Calculated properties

Within r2SCAN on r2SCAN+rVV10 geometries, a freestanding TiO₂ thin film with (100) surfaces and 4 cation layers derived from the orthorhombic α-PbO₂-type structure (Pbcn) (indices based on a 4.5 × 5.5 × 4.9 Å unit cell, bare surfaces) (remark: not checked against measurements; these methods wrongly put other TiO2 phases below rutile) is found to have a relative energy E_rel (bulk P42/mnm rutile = 0) of 595.5 meV per cation and an excess energy of the underlying bulk polymorph over bulk rutile (P42/mnm) of -19.5 meV per cation.

Within r2SCAN + dilute-defect thermodynamics, Al₃Ni in Pnma (0.2 atomic percent excess nickel) (remark: this method missed its lab check on diffusion in compounds) is found to have an effective activation energy of Al vacancy diffusion along the c axis at 300 °C (formation + migration) of 1.70 eV, an effective diffusion activation energy, interstitial Al, c direction, 300 °C, including formation and migration contributions of 3.05 eV and an effective diffusion activation energy, interstitial Ni, c direction, 300 °C, including formation and migration contributions of 1.73 eV.

initially bare α-Al2O3(0001), after adsorbing 10.2 HF per nm² (1.37 nm² cell) was studied in RPBE//r2SCAN+rVV10 (remark: a rebuilt layer, which a real surface needn't reach), where its change in the vacuum level from the unmodified surface, with potentials aligned deep in the slab equals 1.34 eV.

dissociation of adsorbed SiN(CH₃)₂ into adsorbed N(CH₃)₂ and an adsorbed Si atom on Si-terminated TaSi₂(101̄2) was studied in r2SCAN+rVV10//rev-vdW-DF2 (remark: the same calculation in rev-vdW-DF2 missed its lab check), where its barrier height from the adsorbed reactant to the transition state equals 0.91 eV.

Within rev-vdW-DF2, the band of the Si-H stretch of SiH2 bonded to two O (2 modes per cell) at the reacting site after the step O-H* + O-SiH3* → (O)2SiH2* + H2 (earlier: SiH3(NiPr2) binds at O-H and loses NiPr2 as HNiPr2) on SiO₂ (amorphous, surface OH: 4.1 nm⁻²) (1.5 nm² per periodic cell) (remark: such values missed their lab check in r2SCAN+rVV10; one small patch, and a learned potential made the glass; the product may have lower forms) is found to have an intensity-weighted average harmonic wavenumber of 2219 cm-1.

wurtzite-structure Zn₀.₆₇Mg₀.₃₃O with 4.17% cation-site occupancy by zirconium and 4.17% charge-compensating metal-site vacancies (relaxed lattice parameters and positions (zero stress), one Zn₂₈Mg₁₆Zr₂O₄₈ SQS, no configurational averaging) was studied in r2SCAN (remark: not checked against measurements), where its static dielectric constant in the c-plane, strain-clamped equals 7.35 and its low-frequency dielectric constant for E ∥ c, clamped cell equals 11.13.

Within RPBE on rescaled r2SCAN geometries, a freestanding 0.72-nm-thick (100)-oriented thin film of Cu in Fm3̄m (4-atomic-layer slab, ordered F adsorption on the top side at a coverage of 7.8 × 10¹⁴ atoms/cm²) is found to have a DOS(EF) normalised by the number of atoms in the conductor of 0.279 states/(eV atom).

Within r2SCAN-D4//ωB97X-D3(BJ), the gas-phase dissociative ionization e⁻ + TaO(OMe)3 → Ta(OMe)3 + O⁺ + 2 e⁻ (remark: not checked against measurements) is found to have a thermochemical threshold at 0 K of 21.86 eV.

Within r2SCAN with semicore states, an O atom (bonded to 1 In, 1 Ga and 3 Zn at 1.95 to 2.64 Å) in a-InGaZnO₄ (undefected host, quenched structure no. 6) (remark: such values missed their lab check; a learned potential made the glass) is found to have an oxygen-17 quadrupolar coupling C_Q of -2.76 MHz.

Within rev-vdW-DF2 on r2SCAN+rVV10 geometries, one Kr atom in Si₄O₅N₂ (amorphous) (at one supercell's bottleneck, ringed by 6 Si, 3 N and 3 O atoms and centred 1.98 Å from the nearest atom of the empty host, with a closest Kr–O contact of 2.69 Å) (remark: not checked against measurements; a learned potential made the glass) is found to have a permeation barrier (highest point on the lowest-barrier path through the glass, relative to the free gas) of 2.54 eV and a diffusion barrier (highest point on the lowest-barrier path through the glass, relative to the lowest-energy site) of 2.78 eV.

orthorhombic antipolar ZrO₂ (space group No. 61, Pbca) containing calcium on 3.12% of its cation sites and charge-balancing oxygen vacancies on 1.56% of its O sites (film constrained in plane to the (111) net of the polar phase, biaxially strained by -2%, own lowest-energy orientation, alloy modeled by one Zr₃₁CaO₆₃ SQS) was studied in r2SCAN+rVV10, where its V/N_cation equals 33.19 Å3 and its (σxx + σyy)/2 with z along the plane normal, tensile positive equals -6.8 GPa.

SiH2(NEt2)2 adsorbed on bare AlN(10-10) (molecular adsorption, coverage 0.59 nm⁻²) was studied in RPBE-D3//r2SCAN+rVV10 (remark: not checked against measurements; partly dissociated, with a bond stretched by over 18%), where its adsorption energy, negative when adsorption is favourable equals -4.18 eV.

A surface W atom (bonded to 10 W, and to O of the adsorbate; 0.1 Å above the adsorbate-free surface's top heavy atom; one of 6 alike) beside intact adsorbed RuO4 on bare (110)-oriented tungsten surface (adsorbed at a surface density of 0.88 × 10¹⁴ per cm²) was studied in r2SCAN on r2SCAN+rVV10 geometries (remark: partly dissociated, with a bond stretched by over 18%; at best metastable, as a reacted form is lower), where its Bader charge on W in the ground state equals 0.24 e, its Bader charge of W with the core hole (hole charge included) equals -0.31 e and its highest minus lowest initial-state W 4f7/2 core-level shift (CLS) among like atoms equals 0.18 eV.

Within r2SCAN-D4//ωB97X-D3(BJ), the gas-phase dissociative electron attachment e⁻ + Mo(iPrCp)2H2 → Mo(iPrCp)H2⁻ + iPrCp (remark: not checked against measurements; the double hybrid and the other functionals disagree; a ground state's spin is unsure) is found to have a thermochemical threshold at 0 K of 3.66 eV.

Within rev-vdW-DF2, MoBr* + H* → Mo* + HBr* on Mo₅Si₃ (110), Si-terminated surface (remark: this method puts whole depositions too far uphill) is found to have a reaction energy with each species adsorbed separately of 2.54 eV.

Within ωB97M-V//ωB97X-D3(BJ), the gas-phase dissociative electron attachment e⁻ + CuCl(py) → Cu(py)⁻ (as loosely held pieces) + Cl (py: pyridine) (remark: not checked against measurements) is found to have a thermochemical threshold at 0 K of 4.20 eV.

An O atom (bonded to 4 In; 2.99 Å from the defect) at an O vacancy (charge 0; the missing O was bonded to 3 In; nearest metals In at 1.7 Å, In at 2.0 Å, In at 2.1 Å, In at 3.7 Å and In at 3.7 Å) in amorphous ternary oxide containing indium and gallium in a mole ratio of 3 to 1 was studied in LAK on r2SCAN geometries (remark: such values missed their lab check; a learned potential made the glass; the structure isn't a minimum in HSE06; it may ionize in a larger cell), where its oxygen-17 quadrupolar coupling C_Q equals 2.89 MHz.

The V_{O}-V_{Hf} complex in HfSiO₄ in I4₁/amd (charge -3, spin 1/2, about Cs symmetry, nucleus: O with 1 Si at 1.58 Å and 1 Hf at 1.97 Å, 3.5 Å from the atom with the most spin, mean of 2 alike) was studied in r2SCAN on HSE06 geometries, where its CQ(¹⁷O) equals -3.49 MHz and its spin density integrated over the atom's Voronoi cell equals 0.015 electrons.

Within LAK, BaPt₂Cd₄ in P4₂/mnm (structure optimized with r2SCAN) is found to have a G/A (ballistic) across (001) of 0.471 ×10¹⁵ S/m², a G/A (ballistic) across (100) of 0.359 ×10¹⁵ S/m², a G/A (ballistic) across (110) of 0.371 ×10¹⁵ S/m², a G/A (ballistic) across (101) of 0.476 ×10¹⁵ S/m² and a G/A (ballistic) across (111) of 0.468 ×10¹⁵ S/m².

An O atom (bonded to 1 Ga and 3 Zn at 1.86 to 2.38 Å) in amorphous ternary oxide containing gallium and zinc in a mole ratio of 1 to 5 (undefected host, quenched structure no. 2) was studied in HSE06 on r2SCAN geometries (remark: such values missed their lab check; a learned potential made the glass), where its oxygen-17 quadrupolar coupling C_Q equals 4.43 MHz.

a two-atom system of uncharged Be and Lu in free space (energy: CM frame, scattering: classical, potential: repulsive part, state: lowest found) was studied in scalar-relativistic LDA (remark: not checked against measurements), where its MTCS at 100 eV equals 2.34 Å², its MTCS at 300 eV equals 1.30 Å², its MTCS at 1000 eV equals 0.603 Å² and its MTCS at 3000 eV equals 0.266 Å².

Within RPBE//rev-vdW-DF2, CHCHCHCHCHO(a) → CHCHCCHCHO(a) + H(a) on the Ru(0001) facet (remark: not checked against measurements) is found to have a reaction energy with each species adsorbed separately of -0.28 eV.

GaMe3 adsorbed on hydroxylated β-Ga2O3(010), with 5.8 terminal OH and 5.8 bridging OH per nm² (coverage 0.73 per nm², intact) was studied in ωB97M-V//r2SCAN+rVV10 (remark: not checked against measurements), where its adsorption energy, negative when adsorption is favourable equals -1.08 eV.

HfO₂:Mg,Ta (6.25 and 12.5 cat%, respectively) in the monoclinic P21/c phase (relaxed lattice parameters and positions (zero stress), one Hf₂₆Ta₄Mg₂O₆₄ SQS, no configurational averaging) was studied in r2SCAN, where its εr^S (static, mean) equals 18.5, its lowest principal low-frequency permittivity at constant strain, electronic plus ionic equals 15.2, its intermediate principal static dielectric constant (strain-clamped) equals 19.1 and its largest eigenvalue of the static dielectric tensor at fixed strain equals 21.1.